{"formula": "Au3CoKC6N6", "sg": "P312", "xc": "r²SCAN", "remark": "doubtful: the run may have ended in a false, metastable or unconverged electronic or spin state", "density of states within about 0.4 eV of the Fermi level [states/eV per atom]": 0.165, "spin polarisation near the Fermi level [%]": 99.99, "largest spin moment on one atom [μB]": 0.961}
{"formula": "Al6AgNiRh4", "sg": "C2/m", "xc": "r²SCAN", "density of states within about 0.4 eV of the Fermi level [states/eV per atom]": 0.383, "shear modulus (Hill average) [GPa]": 59.59, "Young's modulus (Hill average) [GPa]": 161.4, "Poisson's ratio (Hill average)": 0.354, "longitudinal speed of sound in a polycrystal [km/s]": 5.893, "transverse speed of sound in a polycrystal [km/s]": 2.799}
{"formula": "simple hexagonal elemental silicon", "case": "input structure: Cmcm, No. 63", "xc": "DFT-LDA", "density of states within about 0.4 eV of the Fermi level [states/eV per atom]": 0.396}
{"formula": "Ru4PtNi", "sg": "Pm", "case": "Pm order", "xc": "r²SCAN", "density of states within about 0.4 eV of the Fermi level [states/eV per atom]": 1.123, "energy relative to the Amm2 order [meV/atom]": -7.724}
{"formula": "InSb4Te7", "sg": "P-3m1", "xc": "r2SCAN+D3(BJ)", "density of states within about 0.4 eV of the Fermi level [states/eV per atom]": 0.232}
{"formula": "CuCoCa2O4", "sg": "Cmmm", "xc": "GGA-PBEsol", "density of states within about 0.4 eV of the Fermi level [states/eV per atom]": 0.518, "spin polarisation near the Fermi level [%]": -52.80, "largest spin moment on one atom [μB]": 2.217}
{"formula": "NiCuO2", "sg": "C2/m", "case": "magnetic ordering: UUD", "xc": "LDA+U", "density of states within about 0.4 eV of the Fermi level [states/eV per atom]": 0.371, "spin polarisation near the Fermi level [%]": 7.79, "largest spin moment on one atom [μB]": 1.605, "energy relative to the parallel start [meV per Ni atom]": 402.3}
{"formula": "Zn2Ni4Ti3Hf3", "sg": "I4/mmm", "case": "ordered I4/mmm structure with 100% unlike-atom pairs", "xc": "OFR2", "density of states within about 0.4 eV of the Fermi level [states/eV per atom]": 1.136}
{"formula": "MnV5B8", "sg": "C2", "case": "-1.5% biaxial strain in the (100) plane", "xc": "rVV10", "density of states within about 0.4 eV of the Fermi level [states/eV per atom]": 0.489}
{"formula": "MoPtO4", "sg": "P2/c", "case": "fixed NiMoO4 cell", "xc": "optB88-vdW", "density of states within about 0.4 eV of the Fermi level [states/eV per atom]": 0.268}
{"formula": "Ni4Au2CuAgPb8", "sg": "C2/m", "case": "at 3 GPa", "xc": "r2SCAN+SOC", "density of states within about 0.4 eV of the Fermi level [states/eV per atom]": 0.519}
{"formula": "Mo3ReS6Te2", "sg": "Cm", "xc": "r2SCAN+D3(BJ)", "density of states within about 0.4 eV of the Fermi level [states/eV per atom]": 0.234}
{"formula": "Co9Cr2Ti", "sg": "P4/mmm", "xc": "optPBE-vdW", "density of states within about 0.4 eV of the Fermi level [states/eV per atom]": 1.205}
{"formula": "Ga10Cu3FeBa2", "sg": "Cm", "case": "at p = 10 GPa", "xc": "DFT-LDA", "density of states within about 0.4 eV of the Fermi level [states/eV per atom]": 0.360}
{"formula": "Sb3Al5PAs7", "sg": "R3m", "xc": "TASK", "density of states within about 0.4 eV of the Fermi level [states/eV per atom]": 0.229}
{"formula": "ScTiPbN", "sg": "P-3m1", "case": "P-3m1 order with 0% unlike pairs", "xc": "r2SCAN+SOC", "density of states within about 0.4 eV of the Fermi level [states/eV per atom]": 0.475}
{"formula": "Sn3VSe8", "sg": "P-3m1", "xc": "rMGGAC", "density of states within about 0.4 eV of the Fermi level [states/eV per atom]": 0.272, "spin polarisation near the Fermi level [%]": 79.16, "largest spin moment on one atom [μB]": 1.704}
{"formula": "Ag2ZnO4", "sg": "Fd-3m", "case": "on the lattice of Cu2ZnO4", "xc": "revTPSS", "remark": "doubtful: a missing or small moment may come from starting with too little spin, or none", "density of states within about 0.4 eV of the Fermi level [states/eV per atom]": 0.956}
{"formula": "Zn4FeSc2Ge2", "sg": "I4/mmm", "case": "spins antiparallel between neighbouring (101) planes", "xc": "r²SCAN", "density of states within about 0.4 eV of the Fermi level [states/eV per atom]": 0.372, "largest spin moment on one atom [μB]": 2.568, "energy relative to the ferromagnetic start [meV per Fe atom]": 80.92}
{"formula": "Ni2Co2RuSi10", "sg": "R3m", "case": "ε_[0001] = +1.2%, uniaxial", "xc": "GGA-PBEsol", "density of states within about 0.4 eV of the Fermi level [states/eV per atom]": 0.268, "energy relative to the unstrained cell [meV/atom]": 1.260, "uniaxial stress, positive in tension [GPa]": 2.785}
{"formula": "BiNi2SbO8", "sg": "Imm2", "xc": "GGA-PBEsol", "density of states within about 0.4 eV of the Fermi level [states/eV per atom]": 0.303, "spin polarisation near the Fermi level [%]": -21.78, "largest spin moment on one atom [μB]": 0.788}
{"formula": "Sn3TiS7Te", "sg": "P3m1", "xc": "DFT-LDA", "remark": "doubtful: the average over energy may be far from the value at the Fermi level itself, and can even change the other way", "density of states within about 0.4 eV of the Fermi level [states/eV per atom]": 0.298}
{"formula": "Ag5Te2Se", "sg": "C2/c", "case": "+1.2% biaxial strain parallel to (001)", "xc": "r²SCAN", "remark": "doubtful: the average over energy may be far from the value at the Fermi level itself, and can even change the other way", "density of states within about 0.4 eV of the Fermi level [states/eV per atom]": 0.386}
{"formula": "Hf2Mn2CSi2", "sg": "I4/mmm", "case": "spins antiparallel between neighbouring (001) planes", "xc": "DFT-LDA", "density of states within about 0.4 eV of the Fermi level [states/eV per atom]": 0.739, "largest spin moment on one atom [μB]": 0.693}
{"formula": "WCr2PtC", "sg": "P4/mmm", "xc": "GGA-PBEsol", "density of states within about 0.4 eV of the Fermi level [states/eV per atom]": 0.921, "largest spin moment on one atom [μB]": 0.676}
{"formula": "RuTiSr2O6", "sg": "I4/mmm", "xc": "GGA-PBEsol", "density of states within about 0.4 eV of the Fermi level [states/eV per atom]": 0.302, "spin polarisation near the Fermi level [%]": -37.69, "largest spin moment on one atom [μB]": 1.135}
{"formula": "ScCdMgN", "sg": "R3m", "xc": "GAM", "density of states within about 0.4 eV of the Fermi level [states/eV per atom]": 0.680, "energy relative to the P2/m order [meV/atom]": -165.8}
{"formula": "V2TiWO8", "sg": "Cm", "xc": "GGA-PBEsol", "density of states within about 0.4 eV of the Fermi level [states/eV per atom]": 0.389, "spin polarisation near the Fermi level [%]": 36.24, "largest spin moment on one atom [μB]": 1.652}
{"formula": "MoCrW", "sg": "P-4m2", "xc": "revTPSS", "density of states within about 0.4 eV of the Fermi level [states/eV per atom]": 1.199}
{"formula": "Hg2Pb4S5Se", "sg": "P3m1", "case": "fixed Cd4Hg2S5Se cell", "xc": "GGA-PBEsol", "density of states within about 0.4 eV of the Fermi level [states/eV per atom]": 0.190}
{"formula": "Pt5Co2SiGe3", "sg": "P3m1", "xc": "v2-sregTM", "density of states within about 0.4 eV of the Fermi level [states/eV per atom]": 0.533}
{"formula": "Cr7CaO12", "sg": "Im-3", "xc": "r²SCAN", "density of states within about 0.4 eV of the Fermi level [states/eV per atom]": 0.390, "spin polarisation near the Fermi level [%]": 100, "largest spin moment on one atom [μB]": 3.005}